compound; space group; functional; result; experimental value
tetragonal HgIn2Te4; I-42m; r2SCAN+rVV10; "density ρ 6.38 g/cm³; energy above the convex hull of competing phases -23 meV atom⁻¹; atomisation energy per atom 2.67 eV/atom"; HgIn2Te4 (defect chalcopyrite (uncertain), I-4): density = 6.3 g/cm³
NdIr4B4; P42/n; r2SCAN+rVV10; "density ρ 13.74 g/cm³; energy above the convex hull of competing phases -33 meV atom⁻¹; DOS at the Fermi level 0.25 per eV per atom"; -
cubic ScTiPt2; Fm-3m; r²SCAN; "density ρ 11.99 g/cm³; energy above the convex hull of competing phases 138 meV atom⁻¹; atomisation energy per atom 6.04 eV/atom; DOS at the Fermi level 1.01 per eV per atom"; -
Li3AgAl4Te8; P-4; r²SCAN; "density ρ 4.31 g/cm³; energy above the convex hull of competing phases -1 meV atom⁻¹; atomisation energy per atom 3.26 eV/atom"; -
Na2S2O6; P321; r²SCAN; "density ρ 2.47 g/cm³; energy above the convex hull of competing phases 26 meV atom⁻¹; atomisation energy per atom 4.23 eV/atom"; -
tetragonal BeP2O6; P43212; r2SCAN+rVV10; "density ρ 2.67 g/cm³; energy above the convex hull of competing phases 21 meV atom⁻¹; atomisation energy per atom 5.64 eV/atom"; -
tetragonal Yb2TlGe2; P4/mbm; r²SCAN; "density ρ 9.75 g/cm³; energy above the convex hull of competing phases 35 meV atom⁻¹; atomisation energy per atom 3.40 eV/atom; DOS at the Fermi level 0.85 per eV per atom"; -
SbB5As4O20; C2; r2SCAN+rVV10; "density ρ 3.82 g/cm³; energy above the convex hull of competing phases 79 meV atom⁻¹; atomisation energy per atom 5.26 eV/atom"; -
Sr7Tl6Br2; Fm-3m; r2SCAN+rVV10; "density ρ 6.25 g/cm³; energy above the convex hull of competing phases 177 meV atom⁻¹; atomisation energy per atom 2.78 eV/atom; DOS at the Fermi level 0.61 per eV per atom"; -
BaGeI4; P2/c; r2SCAN+rVV10; "density ρ 4.84 g/cm³; energy above the convex hull of competing phases 54 meV atom⁻¹; atomisation energy per atom 3.16 eV/atom"; -
orthorhombic Mg2PdPt4Zn3; Pmmm; r²SCAN; "density ρ 12.87 g/cm³; energy above the convex hull of competing phases 4 meV atom⁻¹; atomisation energy per atom 4.21 eV/atom; DOS at the Fermi level 0.19 per eV per atom"; -
monoclinic BPN2; P21; r²SCAN; "density ρ 3.08 g/cm³; energy above the convex hull of competing phases 212 meV atom⁻¹; atomisation energy per atom 5.43 eV/atom"; -
orthorhombic HfOCl2; Immm; r2SCAN+rVV10; "density ρ 5.12 g/cm³; energy above the convex hull of competing phases 169 meV atom⁻¹; atomisation energy per atom 5.67 eV/atom"; -
tetragonal RbRh2P2; P4/mmm; r2SCAN+rVV10; "density ρ 5.89 g/cm³; energy above the convex hull of competing phases 339 meV atom⁻¹; atomisation energy per atom 4.41 eV/atom; DOS at the Fermi level 0.46 per eV per atom"; -
PbGa2S4; I-4; r²SCAN; "density ρ 4.63 g/cm³; energy above the convex hull of competing phases 47 meV atom⁻¹; atomisation energy per atom 3.67 eV/atom"; PbGa2S4 (orthorhombic, Fddd): density = 4.92 g/cm³ (X-ray density, X-ray diffraction)
orthorhombic ZrNiPt2; Cmcm; r²SCAN; "density ρ 14.72 g/cm³; energy above the convex hull of competing phases -21 meV atom⁻¹; atomisation energy per atom 6.36 eV/atom; DOS at the Fermi level 0.13 per eV per atom"; -
rhombohedral LiBiTi2O6; R3; r²SCAN; "density ρ 5.91 g/cm³; energy above the convex hull of competing phases 59 meV atom⁻¹; atomisation energy per atom 5.67 eV/atom"; -
orthorhombic YNiIn2; Cmcm; r²SCAN; "density ρ 7.61 g/cm³; energy above the convex hull of competing phases -27 meV atom⁻¹; atomisation energy per atom 3.93 eV/atom; DOS at the Fermi level 0.41 per eV per atom"; -
triclinic SrHg3Bi; P1; r²SCAN; "density ρ 10.01 g/cm³; atomisation energy per atom 1.48 eV/atom; DOS at the Fermi level 0.20 per eV per atom"; -
tetragonal CsZnPS4; I-4; r2SCAN+rVV10; "density ρ 3.16 g/cm³; energy above the convex hull of competing phases 16 meV atom⁻¹"; -
YOBr; R-3m; r2SCAN+rVV10; "density ρ 4.93 g/cm³; energy above the convex hull of competing phases 20 meV atom⁻¹; atomisation energy per atom 6.14 eV/atom"; -
tetragonal La2Au2Cd; P4/mbm; r²SCAN; "density ρ 9.77 g/cm³; energy above the convex hull of competing phases -5 meV atom⁻¹; atomisation energy per atom 3.96 eV/atom; DOS at the Fermi level 0.81 per eV per atom"; -
hexagonal Ta3AsTe3; P63/m; r²SCAN; "density ρ 9.94 g/cm³; energy above the convex hull of competing phases 28 meV atom⁻¹; atomisation energy per atom 5.25 eV/atom; DOS at the Fermi level 0.23 per eV per atom"; -
cubic ZrHgCd; F-43m; r²SCAN; "density ρ 9.47 g/cm³; energy above the convex hull of competing phases 135 meV atom⁻¹; atomisation energy per atom 2.46 eV/atom"; -